- Ti5C4H [C2/m]: DFT-r2SCAN product of λ and the phonons' mean square energy in r2SCAN, with any correction for spin-orbit coupling 733 meV², logarithmic mean energy of the phonons that couple 43.8 meV
- La2Cu3Al5 [P4mm]: DFT-r2SCAN magnetic moment 0.00 μB per atom
- NbZr2Hf3N6 [C2/m]: DFT-r2SCAN density 10.66 g/cm³, energy above competing phases 61 meV/atom, cohesive energy 7.26 eV/atom, states at Fermi level 0.29 per eV per atom
- MnPo7O16 [C2]: DFT-r2SCAN largest atomic moment 2.56 μB, magnetisation 0.00 T, lead of parallel spins over the best other order -2 meV per magnetic atom
- barium diselenide [C2221], temperature: 600, bands: hse06, carriers: electrons, doping: 19: strained cells' stresses (r2SCAN+rVV10) longitudinal modulus, as AMSET was given it 52 GPa
- AgLaSe2 [P21/c], gap: G0W0, wavelength: 248, period: 100, width: 30, height: 150: r2SCAN with the gap of G0W0 from r2SCAN, with independent particles film's refractive index n at 248 nm 2.61, film's extinction coefficient k at 248 nm 1.70
- SrSb2Te10 [C2221]: DFT-r2SCAN theoretical Kane energy of the transition across the least direct gap 0.08 eV
- ScInB2O6 [R-3]: DFT-r2SCAN lattice thermal conductivity along a at 300 K by the Boltzmann equation in r2SCAN 14.70 W/(m K), lattice thermal conductivity along b at 300 K by the Boltzmann equation in r2SCAN 14.70 W/(m K), lattice thermal conductivity along c at 300 K by the Boltzmann equation in r2SCAN 12.61 W/(m K), free path beyond which half of the heat is carried at 300 K by the Boltzmann equation in r2SCAN 56.8 nm, mean lattice thermal conductivity with one isotope of each element at 300 K by the Boltzmann equation in r2SCAN 14.17 W/(m K), share of the heat-carrying phonons' scattering that is by four-phonon collisions at 300 K by the Boltzmann equation in r2SCAN 3.8 %
- Pd3LiH4 [Pbam]: DFT-r2SCAN volume 8.9 Å³ per atom
- chalcopyrite manganese germanium diarsenide: r2SCAN+rVV10 density 4.98 g/cm³, energy above competing phases 83 meV/atom, cohesive energy 3.59 eV/atom
- Ti6SiN4(130) surface [Cmcm]: DFT-r2SCAN work function 3.51 eV
- rock-salt lead(II) sulfide(100) surface: r2SCAN+rVV10 ionization energy 4.40 eV; vs lab value: PbS (Fm-3m): ionisation energy = 5 eV (photoemission threshold)
- AlHS [R3m]: HSE06+D3 magnetic moment 0.00 μB per atom
- BaMg(TeO3)2 [Pnma]: DFT-r2SCAN volume 15.5 Å³ per atom
- AuAg2CuLi8Sb4 [I-42m]: DFT-r2SCAN shear modulus 29 GPa, Young's modulus 73 GPa
- Rb3ReO5 [P21], (001) surface: DFT-r2SCAN surface energy 0.24 J/m²
- BaSbO3(121) surface [I4/m]: DFT-r2SCAN (remark: perhaps lowered by a distortion) surface energy 0.35 J/m²
- aluminum oxide(110) surface [Cmc21]: DFT-r2SCAN ionization energy 8.64 eV
- FeDyB4 [Pbam]: DFT-r2SCAN (remark: 4f moments left out; the magnetic order is undecided) largest atomic moment 1.59 μB, magnetisation 0.00 T, size of the spin polarisation at Fermi level 0.00 %, lead of parallel spins over the best other order 0.0 meV per magnetic atom
- Nb3AlO8 [P-4m2]: DFT-r2SCAN (remark: the magnetic order is undecided) magnetic moment 0.12 μB per atom
- Tl7Bi5 [Cm]: r2SCAN+rVV10, quasi-harmonic to first order thermal pressure coefficient at 300 K by r2SCAN 2.03 MPa/K, mean Grüneisen parameter at 300 K by r2SCAN 1.52, mean linear thermal expansion at 300 K by r2SCAN 21.5 10⁻⁶/K
- MoGeSi [I4mm]: Meep, on r2SCAN wire-grid extinction ratio at 365 nm 51.7 dB, wire-grid transmittance at 365 nm 52 %
- OsBa2O5 [Pnma], non-spin-polarized: DFT-r2SCAN shear modulus 46 GPa, Young's modulus 119 GPa
- CaNi2As2 [I4/mmm]: phonons alone in r2SCAN, at 300 K mean free path of electrons at 300 K in r2SCAN 5.3 nm